DFT results

Formula	System	Method	Remark	Result
hydroxylated (1̄11)-oriented monoclinic HfO₂ surface with 2.3 × 10¹⁴ terminal and 2.3 × 10¹⁴ bridging OH per cm²	band of the C-C stretch of CH bonded to two C and Ru (mixed with the bend of CH bonded to two C and Ru; the higher in wavenumber of 2 such; 2 modes per cell) at the reacting site after the step O-H* + RuCp2 → O-Ru(C5H5)* + CpH, cell area 1.3 nm²	rev-vdW-DF2	the product may have lower forms	d_avg of the bonds involved in the stretching mode 1.439 angstrom
hydroxylated α-cristobalite SiO₂(101) (single silanols, 4.9 OH/nm²)	band of the C-C stretch of CH3 bonded to C (mixed with the symmetric N-C stretch of CH2 bonded to C and N; rock of CH3 bonded to C; the 2nd highest in wavenumber of 3 such; one mode per cell) at the reacting site after the step O-H* + SiMe3(NEt2) → O-SiMe2(NEt2)* + CH4, cell area 1.6 nm²	GGA-PBEsol	not checked against measurements; the product may have lower forms	IR intensity per cell with the field normal to the surface 18 km/mol